First-principles data

* Ag<sub>2</sub>Cr<sub>3</sub>TaS<sub>8</sub> (space group R-3m), V<sub>Ag</sub>[0], 28-atom cell: HISS total spin magnetic moment of the cell 17.08 Bohr magnetons, maximum spin magnetic moment on a single atom 3.001 Bohr magnetons
* Si<sub>3</sub>C (11-20) (space group P-6m2), 6.8 Å film: HSE06 valence band maximum below the vacuum level 5.24 eV
* Ba2Ca7 (space group P-31m): OFR2 average DOS within approximately ±0.2 eV of the Fermi level 1.335 states/eV per atom
* Hf3Zr2N4 (space group C2/m), (110) surface, 12.1 Å film: TM vacuum work function 3.57 eV